Calculated properties

rVV10 predicts that HfSn2S6 (space group P-31m) has a volume per atom of 23.7 Å3/atom.
M06-2X predicts that ordered LiMg0.5Hg0.5F3 (space group R3) (+2% uniaxial strain along [0001]) has a calculated energy gap of 8.57 eV.
r2SCAN meta-GGA predicts that Ca3Al4Ga2 (space group P-62m) has a phonon resistivity ρph perpendicular to c at room temperature of 37.87 μΩ cm, a phonon contribution to the c-axis resistivity at room temperature of 23.84 μΩ cm, an electron-phonon coupling strength λ of 0.317 and an average distance an electron travels between collisions at room temperature of 9.058 nm.
N12 predicts that NaGeAs (space group R3m) has a ΘD (elastic) of 279.4 K.